DFT results

* Zr6InBi (Pm-3): PET-MAD-S 1.6 (machine-learned potential) V/N 22.9 Å^3/atom
* monoclinic SnNbTe$_4$ (C2/m, monoclinic): DFT (LDA) calculated E$_{gap}$ 0.00 eV
* monoclinic Ga$_4$In$_2$Te$_5$Se (Cm, monoclinic), +1.5% (010) biaxial strain: HSE06+D3 V/N 32.5 Å^3/atom
* orthorhombic IrFeLaSi$_2$ (F222, orthorhombic), ordered, space group F222: OFR2 average DOS within approximately ±0.4 eV of the Fermi level 0.510 states/eV per atom